We ran ωB97X-D3(BJ) on the transition state for gas-phase addition of HBr to OsO4 to form OsO3(OH)Br (singlet PES) and found that its H-Br distance (breaking bond) is 1.73 Å, its H-Br Mayer bond order (breaking bond) is 0.49, its Os-Br distance (forming bond) is 2.94 Å, its Os-Br Mayer bond order (forming bond) is 0.43, its H-O distance (forming bond) is 1.18 Å and its H-O Mayer bond order (forming bond) is 0.48.